Calculated properties

formula	space group	method	result	measured
ScAlO3	Pm-3m	MACE-MPA-0 (machine-learned potential)	bulk modulus K 216 GPa	ScAlO3 (orthorhombic perovskite, Pnma): bulk modulus = 232 GPa (298 K)
MoOSe	P213	SevenNet-l3i5 (machine-learned potential)	atomic volume 16.1 Å³ per atom	-